Computed values

hexagonal Ti₂PI in P6̄m2, #187 | revTPSS | density of states within about 0.4 eV of the Fermi level: 0.554 states/eV per atom